Within r2SCAN, Pd2SnF12 (space group R-3) is found to have a volume of 14.0 Å³ per atom.
TaTcO4 (space group I41md) was studied in r2SCAN, where its volume equals 11.3 Å³ per atom.
Within r2SCAN, Mn3Al (space group I4/mmm) is found to have a volume of 13.4 Å³ per atom.
ScCo2H (space group C2/m) was studied in r2SCAN, where its volume equals 11.0 Å³ per atom.
SrGe4 (space group R-3m) was studied in r2SCAN+rVV10, where its volume equals 24.2 Å³ per atom.
Within r2SCAN+rVV10, SiP2ON4 (space group P21) (no spin) is found to have a volume of 11.3 Å³ per atom.
ScTiSbO6 (space group P21/c) was studied in r2SCAN+rVV10, where its volume equals 11.1 Å³ per atom.
Within r2SCAN+rVV10, CmPS3 (space group P21/m) is found to have a volume of 20.3 Å³ per atom.
Within r2SCAN, Cu2PtGe (space group Pmmn) (no spin) is found to have a volume of 13.3 Å³ per atom.
Within r2SCAN, Sc6Ir2B (space group C2/m) is found to have a volume of 19.6 Å³ per atom.
Within r2SCAN+U, Ti3Ru2Ir3Si2O20 (space group Cmm2) is found to have a volume of 9.9 Å³ per atom.
Within rev-vdW-DF2, GeAs2S (space group R3m) is found to have a volume of 21.9 Å³ per atom.
Within r2SCAN, Sc3GaO4 (space group P21/c) is found to have a volume of 13.0 Å³ per atom.
Within r2SCAN+rVV10, Y2MoO5(O2) (space group P21) is found to have a volume of 11.9 Å³ per atom.
Within r2SCAN, Zn3WO6 (space group Pa-3) is found to have a volume of 12.1 Å³ per atom.
Within PBEsol, Co4Rh5Be3 (space group P4/mmm) is found to have a volume of 11.1 Å³ per atom.
Within r2SCAN+U, Ni2ZrO4 (space group P41) is found to have a volume of 11.6 Å³ per atom.
Sr4ScO5 (space group P-1) was studied in r2SCAN, where its volume equals 15.5 Å³ per atom.
Within r2SCAN, CrNiSi2 (space group P4/mmm) is found to have a volume of 11.4 Å³ per atom.
Within r2SCAN+rVV10, ScZr3N5 (space group P-1) is found to have a volume of 13.0 Å³ per atom.
Sr3Y2Sb4 (space group Pmc21) was studied in r2SCAN+rVV10, where its volume equals 34.0 Å³ per atom.
Within r2SCAN, NaHf2O3(BO3) (space group Pc) is found to have a volume of 10.8 Å³ per atom.
Cu2Hg2O5 (space group Pna21) was studied in r2SCAN+rVV10, where its volume equals 12.3 Å³ per atom.
Within r2SCAN+rVV10, Bi3S5 (space group R-3m) is found to have a volume of 25.8 Å³ per atom.
Cu3Co6Se8 (space group R-3m) was studied in r2SCAN, where its volume equals 19.2 Å³ per atom.
PbSnTe2 (space group P4/mmm) was studied in r2SCAN+rVV10, where its volume equals 33.0 Å³ per atom.
K2Nb3SbO11 (space group P-1) was studied in r2SCAN, where its volume equals 12.5 Å³ per atom.
Within PBEsol, SrLa3Ni2N4 (space group Amm2) is found to have a volume of 16.7 Å³ per atom.
Within r2SCAN+rVV10, SrAg2F4 (space group P4/nmm) is found to have a volume of 14.4 Å³ per atom.
Within r2SCAN, Nb12MoSn3 (space group Pmmm) is found to have a volume of 18.4 Å³ per atom.
Within r2SCAN+U+rVV10, CoMoF7 (space group Imma) is found to have a volume of 14.7 Å³ per atom.
V4MnFe2 (space group I4/mmm) was studied in r2SCAN, where its volume equals 12.6 Å³ per atom.